Computed values

We ran GW (G0W0@PBEsol) on CaBe2As2 (P-3m1) (-2% strain applied along the [0001] axis) and found that its theoretical smallest direct gap is 2.648 eV.

When YAl3N4 (Pm) is calculated with HSE06@PBE, the theoretical smallest direct gap is 4.144 eV.

We ran HSE06@PBE on Li16TaNbP8O (R3) ((0001) in-plane biaxial strain of +1.5%, no out-of-plane cell relaxation) and found that its theoretical smallest direct gap is 2.605 eV.

When ordered ZnS0.375Se0.625 (R3m) is calculated with DFT-PBEsol, the theoretical smallest direct gap is 1.310 eV.